{"formula": "CdHgC4N4Se2S2", "sg": "C2", "xc": "PBEsol", "S-wave velocity of the polycrystalline material [km s⁻¹]": 0.919, "θD from elastic constants [K]": 107.6}
{"formula": "BaCaAg2AsP", "sg": "C2/m", "xc": "PET-MAD-S 1.6 (machine-learned potential)", "S-wave velocity of the polycrystalline material [km s⁻¹]": 2.398, "θD from elastic constants [K]": 274.4}
{"formula": "Pd3Pt5", "sg": "Amm2", "xc": "r2SCAN", "S-wave velocity of the polycrystalline material [km s⁻¹]": 1.571, "θD from elastic constants [K]": 214.1}
{"formula": "MgZnHg2O4", "sg": "P-1", "xc": "SevenNet-0 (machine-learned potential)", "S-wave velocity of the polycrystalline material [km s⁻¹]": 1.787, "θD from elastic constants [K]": 249.3}
{"formula": "RbKTl2Cu4Te4", "sg": "C2/m", "xc": "r2SCAN", "S-wave velocity of the polycrystalline material [km s⁻¹]": 1.736, "θD from elastic constants [K]": 187.5}
{"formula": "La3LuS4TeSe", "sg": "P1", "xc": "PET-OMAD-S (machine-learned potential)", "S-wave velocity of the polycrystalline material [km s⁻¹]": 1.639, "θD from elastic constants [K]": 173.1}
{"formula": "NaCaCdInBr6", "sg": "R3", "xc": "PBEsol", "S-wave velocity of the polycrystalline material [km s⁻¹]": 1.334, "θD from elastic constants [K]": 142.3}
{"formula": "Ti2Ni3Pd3", "sg": "C222", "xc": "EAM (force field)", "S-wave velocity of the polycrystalline material [km s⁻¹]": 1.711, "θD from elastic constants [K]": 237.9}
{"formula": "MgCo3Mn6O16", "sg": "P3m1", "xc": "SevenNet-l3i5 (machine-learned potential)", "remark": "not the ground state", "S-wave velocity of the polycrystalline material [km s⁻¹]": 3.058, "θD from elastic constants [K]": 464.0}
{"formula": "Sr4Mg2Sb3As", "sg": "Cm", "xc": "PET-OMat-S (machine-learned potential)", "S-wave velocity of the polycrystalline material [km s⁻¹]": 2.190, "θD from elastic constants [K]": 224.7}
{"formula": "Al3As2Sb", "sg": "P3m1", "xc": "PBEsol", "S-wave velocity of the polycrystalline material [km s⁻¹]": 2.996, "θD from elastic constants [K]": 340.1}
{"formula": "V6Mo3TiCr2", "sg": "Immm", "xc": "PET-OMat-S (machine-learned potential)", "S-wave velocity of the polycrystalline material [km s⁻¹]": 2.067, "θD from elastic constants [K]": 290.7}
{"formula": "Cd4Hg2S4TeSe", "sg": "P1", "xc": "PBEsol", "remark": "doubtful: it relaxed to a cell whose proportions differ from the given one's by over 8%", "S-wave velocity of the polycrystalline material [km s⁻¹]": 1.618, "θD from elastic constants [K]": 181.2}
{"formula": "Ga3BP4", "sg": "P-4m2", "xc": "PBEsol", "S-wave velocity of the polycrystalline material [km s⁻¹]": 3.970, "θD from elastic constants [K]": 502.4}
{"formula": "Pb4CdHgS4Se2", "sg": "P1", "xc": "PBEsol", "S-wave velocity of the polycrystalline material [km s⁻¹]": 1.561, "θD from elastic constants [K]": 175.5}
{"formula": "Y3GaO6", "sg": "R3", "xc": "r2SCAN", "S-wave velocity of the polycrystalline material [km s⁻¹]": 3.443, "θD from elastic constants [K]": 486.6}